Computed values

| Formula | Space group | Case | Functional | Calculated direct band gap [eV] |
|---|---|---|---|---|
| TiGeO4 | Cmmm | +2% biaxial strain in the (100) plane | GW (G0W0 from PBEsol) | 2.617 |